* p(2×2) asymmetric-dimer structure of clean Ge(100), BCl3 adsorbed, 1.28 nm² periodic slab, gas held at 10 Pa: transition-state theory on r²SCAN+rVV10 (remark: the adsorbed molecule has a nearly broken bond) log10 of the fractional coverage of physisorbed or chemisorbed intact molecules in equilibrium with the gas at 250 °C, not counting reactions -2.9
* clean TiN(100) surface, etch step *NH2 + *NH → *N + NH3(g) (NH3 forming from NH2 and a neighbouring NH; once the site has reacted with 3 HCl), surface unit cell of 1.16 nm²: rev-vdW-DF2//r²SCAN+rVV10 (remark: not checked against measurements; its electronic state is in doubt; the initial surface has a lower form; the initial surface may have a lower form) ΔE_rxn (to adsorbed products) -1.64 eV
* HfO₂ (Pca2₁) doped with Ti at 3.12% of the cation sublattice, σ = 0, single SQS configuration, Hf₃₁TiO₆₄: r²SCAN mean static dielectric constant at fixed strain 22.9, static dielectric tensor component ε11 at fixed strain, with 1 along the long axis a 20.1, b-axis static k value at fixed strain 25.1, static dielectric constant along the polar c axis at fixed strain 23.4
* aqueous cleavage of the Si-N bond of Si(OPO(OH)2)(OH)2-NHSiH3 (a cluster model of nitride in phosphoric acid) by OH⁻, 3 additional explicit water molecules, 1 M etchant, associative mechanism: LC-ωPBE-D3(BJ)/SMD//B3LYP-D4 (remark: this method missed its lab check; the change with temperature is unreliable; ωB97M-V's Si-N barriers are far below those from measured etch rates) base-10 logarithm of the per-bond Eyring rate in s⁻¹ at 80 °C and an etchant concentration of 1 mol L⁻¹ 4.8
* gaseous Si(NEt2), name: (diethylamido)silicon: ωB97X-D3(BJ) q_Hirshfeld(Si) 0.04 e, sum of Hirshfeld atomic charges over the diethylamido ligand -0.04 e, unpaired spin population on silicon from Hirshfeld analysis 0.87, Hirshfeld α − β electron population on the N(CH₂CH₃)₂ ligand 0.13
* Ru(0001) with adsorbed cyclo-C(CH₃)(O)CHCHCHCH: RPBE//rev-vdW-DF2 (remark: the same calculation in rev-vdW-DF2 missed its lab check) formation energy relative to CH₄(g), H₂O(g) and H₂(g) 7.37 eV
* HfF₄(s) in C2/c, etch reaction HfF4(s) + 4 CH4(g) → Hf(CH3)4(g) + 4 HF(g): RPBE//r²SCAN+rVV10 (remark: only r2SCAN+rVV10 has a lab check's verdict) overall reaction energy per atom removed 10.04 eV
* amorphous SiO2 with 4.1 OH per nm², In atom (in CH3In; bonded to C, and to 2 O of the surface) of the adsorbed product of the step O-H* + O-InMe2* → (O)2InMe* + CH4 (earlier: InMe3 binds at O-H and loses Me as CH4), coverage 0.69 per nm²: PBEsol ΔSCF on r²SCAN+rVV10 geometries (remark: its lab check passed, but had no case like this; one small patch, and a learned potential made the glass; the surface is metastable, as it has a lower form; its calibration, in a metal, may not carry over; the product may have lower forms) BE(In 3d5/2) relative to E_vac of the surface prior to adsorption (single-line experimental calibration) 451.68 eV
* hydroxylated monoclinic ZrO2(-111), with 4.5 bridging OH per nm², reaction C6H11O* + H2 → C6H12O + H* at a full inhibitor layer of 3-hexyne (bound by hexyne + H* → C6H11*; 3.0 per nm²), 1.33 nm² cell, gas at 10 Pa: transition-state theory on r²SCAN+rVV10 (remark: this method missed its lab check on layers' densities and losses; a higher saddle may lie on the way) base-10 logarithm of the per-site net rate in s⁻¹ at 150 °C, assuming no competing reactions -17.5, base-10 logarithm of the per-site net rate in s⁻¹ at 250 °C, assuming no competing reactions -12.5, base-10 logarithm of the per-site net rate in s⁻¹ at 350 °C, assuming no competing reactions -9.2, base-10 logarithm of the per-site net rate in s⁻¹ at 450 °C, assuming no competing reactions -7.3
* rearranged form of bare monoclinic HfO2(001), after replacing 2.8 O per nm² by S, surface unit cell of 1.05 nm²: RPBE//r²SCAN+rVV10 vacuum-level shift ΔE_vac from the unmodified surface, with the slab-interior potential as reference 0.54 eV
* Si-O cleavage by aqueous HF/H₃PO₄ in a Si(OSiH₃)(OH)₂-OSiH₃ cluster representing SiO₂, associative mechanism, 3 additional explicit waters, preformed etchant complex at 1 mol/L: ωB97M-V/SMD//B3LYP-D4 (remark: this method missed its lab check) reactant complex (RC) electronic energy relative to infinitely separated reactants -35.9 kJ/mol, ΔEel(separated reactants → TS1, Si–F formation + H transfer) -16.4 kJ/mol, electronic energy change from the separated reactants to the first intermediate (adduct) -34.6 kJ/mol, ΔE_elec of the H-transfer transition state TS2 vs. separated reactants -31.6 kJ/mol, electronic energy of the adduct intermediate IM2 with respect to the separated reactants -35.5 kJ/mol, E_elec(TS3, Si–O cleavage) − ΣE_elec(isolated reactants) -30.9 kJ/mol
* aqueous cleavage of the Ge-N bond of Ge(OH)3-NHGeH3 (a cluster model of germanium oxynitride) by OH⁻, 3 additional explicit water molecules, 1 M etchant, associative mechanism: r²SCAN-D4/SMD//B3LYP-D4 (remark: this method missed its lab check; the change with temperature is unreliable) base-10 logarithm of the per-bond Eyring rate in s⁻¹ at 80 °C and an etchant concentration of 1 mol L⁻¹ 7.8
* Ir(111) surface with a 1/4 ML (2×2) oxygen overlayer in fcc hollow sites, C atom (in C10H10Co2O4; bonded to O and 2 Co, and to Ir of the surface) of reacted dicobalt hexacarbonyl tert-butylacetylene (split into C10H10Co2O4 (on Ir), CO (on Ir and O) and CO2 (with O from the slab, with no bond to the surface)), surface coverage 0.98 nm⁻²: r²SCAN ΔSCF on r²SCAN+rVV10 geometries (remark: not checked against measurements; other products may be lower) core-level C 1s binding-energy shift (relative to C bonded to O and Co in gaseous CCTBA, after adding the adsorbate-free surface's work function) -2.04 eV, initial-state part of the C 1s shift (relative to C bonded to O and Co in gaseous CCTBA, after adding the adsorbate-free surface's work function) 0.78 eV, final-state (screening) part of the C 1s shift (relative to C bonded to O and Co in gaseous CCTBA, after adding the adsorbate-free surface's work function) -2.82 eV
* an O vacancy near the interface of amorphous Al2O3 on amorphous InGa3Zn2O8, 2.8 Å into the amorphous InGa3Zn2O8 from interface 2, at a site bonded to 3 Ga + 1 Zn: r²SCAN (remark: one site in one model; shallow levels aren't counted; a lower structure may be missing) stable defect charge from VBM to CBM of amorphous InGa₃Zn₂O₈ 2 e
* amorphous-phase Al₂O₃, reaction Al-O + HF → Al-F + H-O of one molecule with one Al-O bond, breaking one 1.85 Å bond, chosen for its low saddle-point energy, between an attacked Al with 5 O ligands and a leaving O linking 3 Al at 92° and 145° to the bond: r²SCAN+rVV10 (remark: not checked against measurements; a learned potential made the glass; the search is unsure in glasses with a metal) relative energy ΔE of the reactant complex (free gas + empty glass = 0) -0.55 eV
* SiO₂/4H-SiC stack with (0001) and (000-1) interfaces (model 4), mean line of the regular C atoms inside the 4H-SiC in a stack: r²SCAN ΔSCF on HSE06 geometries (remark: one small model of the interface) C 1s CEBE (zero at EV of 4H-SiC, scale calibrated to one measured line) 281.80 eV